First-principles data

HSE06 predicts that AgCuBi (space group I4/mmm) (-1.2% uniaxial strain along [100]) has a density of electronic states g(E) within roughly 0.2 eV on either side of the Fermi level of 0.348 states/eV per atom. PBEsol predicts that P2 Pb1 Pd7 (space group I4/mmm) (-1.2% isotropic strain within the (001) plane) (remark: doubtful) has a density of electronic states g(E) within roughly 0.2 eV on either side of the Fermi level of 0.414 states/eV per atom.